Simulation summary

Na3La3S3Te2Se in Cm
functional: SevenNet-0 (machine-learned potential)
remark: without LO-TO splitting
ω$_{max}$(Γ): 200 cm-1

Zn$_{2}$Sn$_{3}$Mg$_{3}$O$_{8}$ in P4mm, #99
functional: M05-2X
computed minimum vertical band gap: 5.156 eV

LaSc2Al3 in P4/mmm
functional: PET-OMat-S (machine-learned potential)
remark: without LO-TO splitting
ω$_{max}$(Γ): 261 cm-1

MoW$_{2}$Nb$_{2}$Ta in Cmmm, #65
functional: r2SCAN+SOC
atomic volume: 16.7 Å³ per atom

Al$_{4}$GeHfO$_{10}$ in Amm2, #38
functional: HSE
atomic volume: 10.4 Å³ per atom

Sn$_{2}$Pb$_{2}$SSe$_{3}$ in Pmm2, #25, ε_[010] = +1.5%, uniaxial
functional: r2SCAN+SOC
atomic volume: 28.3 Å³ per atom

ScInN2 in Pmma
functional: RS-DDH
computed minimum vertical band gap: 2.080 eV

Cu2MgGeTe4 in I-42m
functional: MS2
remark: doubtful
effective mass of electrons: 0.06 m_e

SnCu$_{2}$MgTe$_{4}$ in P-42m, #111
functional: PET-OMat-S (machine-learned potential)
second-order elastic constant C$_{44}$: 22.19 GPa
polycrystalline Poisson's ratio ν (Hill average): 0.327
speed of sound (longitudinal, polycrystalline): 3.479 km s⁻¹
speed of sound (shear waves, polycrystal): 1.764 km s⁻¹
Debye temperature derived from elastic moduli: 188.1 K

MgSiN2 in R-3m
functional: PET-MAD-S 1.6 (machine-learned potential)
ΔH$_{f}$: -0.37 eV per atom

SnCdAg$_{2}$Br$_{6}$ in R3, #146, with the lattice vectors of Na$_{2}$CdSnBr$_{6}$
functional: GGA-PBEsol
computed minimum vertical band gap: 2.197 eV

AgPdO$_{2}$ in P2/m, #10
functional: GGA-PBEsol
computed band gap E$_{g}$: 0.00 eV

Cu$_{5}$Ag in P-62m, #189, with the lattice vectors of AgZn$_{5}$
functional: HSE
electronic density of states near the Fermi level (within about 0.2 eV): 0.246 states/eV per atom

Rh$_{2}$TiGe in I4/mmm, #139
functional: LDA (VWN)
electronic density of states near the Fermi level (within about 0.4 eV): 0.543 states/eV per atom

In$_{2}$S$_{2}$Se in I4$_{1}$md, #109
functional: r2SCAN+D3(BJ)
computed band gap E$_{g}$: 2.17 eV

Cd$_{4}$MgS$_{2}$Se$_{3}$ in R3m, #160, ε_[0001] = -3%, uniaxial
functional: LDA
computed minimum vertical band gap: 0.717 eV